Simulation summary

When a substitutionally disordered alloy of Sr(PtxCu1−x)2Sb2 (x = 0.25) (space group P4/nmm) is calculated with r2SCAN (remark: The cell didn't keep the structure that is given, since the atoms of one kind of site moved 0.24 Å together, so its values are those of a distorted form), the enthalpy of mixing is 4.2 meV atom⁻¹, the solid-solution interaction parameter W is 0.056 eV per shared site, the volumetric mass density is 7.67 g/cm3 and the (V − V_Vegard)/V_Vegard is 0.1 %. We ran r2SCAN on a substitutionally disordered alloy of CuxAg1−xAlSe2 (x = 0.75) (space group I-42d) and found that its enthalpy of mixing is 7.2 meV atom⁻¹, its solid-solution interaction parameter W is 0.154 eV per shared site, its volumetric mass density is 4.83 g/cm3 and its (V − V_Vegard)/V_Vegard is -0.1 %.